Computed values

amorphous SiO2 with 4.1 OH per nm², band of the O-H stretch of hydrogen-bonded OH bonded to Si (the 3rd highest in wavenumber of 3 such; one mode per cell) at the reacting site after the step O-H* + SiMe3(NEt2) → O-SiMe2(NEt2)* + CH4, 1.5 nm² cell by GGA-PBEsol (remark: not checked against measurements; one small patch, and a learned potential made the glass; the product may have lower forms) => infrared band strength per cell for out-of-plane polarisation 430 km/mol
rutile SnO2 [P42/mnm], N on O's site, net spin 1 μB at charge +4 and 2 μB at charge +3, in a metastable form at charge +4 by HSE (remark: it has rearranged away from the named sites; the same atoms are lower as another defect; one charge is never the lowest (negative U); an unsure charge correction; one vibration describes it poorly; such values missed their lab check) => effective phonon energy ħΩ in charge state +4, along the +4/+3 configuration coordinate 67 meV, effective phonon energy ħΩ in charge state +3, along the +4/+3 configuration coordinate 32 meV
orthorhombic Hf0.5Zr0.5O2 sandwiched between two TiN(111) electrodes, added O atom (bonded to 6 Ti at 2.21 to 2.24 Å; 3.5 Å into the electrode from the electrode's outer plane that the polarization points towards) at O on N's site (3.5 Å into the electrode from the electrode's outer plane that the polarization points towards) in a stack by LAK ΔSCF on r2SCAN geometries (remark: atoms' shifts narrowly missed their lab check; one small model of the interface; the stack's own moments are left out) => O 1s XPS peak position in binding energy (E_F = 0, calibrated to one measured peak) 531.30 eV
elemental silver [Fm-3m], substitutional Cu on the Ag site at the 1/2⟨110⟩ edge dislocation, slip vector 1/2⟨110⟩ on (111), line sense along ⟨112⟩, one defect per 9.9 Å of dislocation length by GGA-PBEsol => Cu nearest-neighbour distance in bulk 2.82 Å, Lowdin charge of Cu, bulk 0.25 e
amorphous In-Zn-O with In:Zn = 1:2, In atom (with a share of the trapped electrons; neighbours O at 2.14, 2.16, 2.27 and 2.35 Å; nearest metal Zn at 2.67 Å; 1.74 Å from the defect) at an O vacancy (charge 0; the missing O was bonded to 2 In and 1 Zn; nearest metals Zn at 1.6 Å, In at 1.7 Å, In at 1.8 Å, In at 3.3 Å and Zn at 3.6 Å) by r²SCAN (remark: a learned potential made the glass) => excess s-electron population in the atomic sphere over that of the same atom in the absence of the defect 0.09
gallium(III) nitride [P63mc], N primary knock-on atom (PKA), wurtzite, coordinated by 4 Ga, 192-atom supercell at 0 K, recoil direction about 3° from [10-10] and 59° from the direction to a bonded neighbor, impact parameter 0.5 Å with the Ga atom 3.7 Å ahead, single trajectory at a recoil energy of 20.6 eV by RPBE on r2SCAN geometries (remark: not checked against measurements) => excess energy of the relaxed damaged cell over the undamaged cell 7.73 eV
tetragonal strontium titanium oxide [I4/mcm], Os replacing Ti, charge -1, spin 1/2, about C4h symmetry, nucleus: Os with 6 O at 1.99 to 2.02 Å, part of the defect and with the most spin by HSE (remark: transition-metal guests' couplings missed their lab check; much of the isotropic part may be the PAW potential's error; the PAW potential made test molecules' isotropic parts too large; some of the distortion may be the host's own; the orbital term is left out, and may be large; the isotropic part lacks core polarization; in a test radical the isotropic part was over 25% off the all-electron value) => ¹⁸⁹Os A-tensor principal component of least magnitude -293 MHz, principal Os-189 HFCC of intermediate magnitude -293 MHz, principal ¹⁸⁹Os hyperfine coupling constant of largest magnitude -516 MHz
protonolysis channel of the gas-phase TaI5 + HN(CH3)2 reaction leading to Ta(N(CH3)2)I4 + HI by r2SCAN-D4//ωB97X-D3(BJ) (remark: the same calculation in ωB97M-V missed its lab check on activation energies; part of the path wasn't followed, so the barrier may be higher) => TS enthalpy at 298 K relative to separated reactants (singlet pathway, step 1 of 2) 11.8 kJ/mol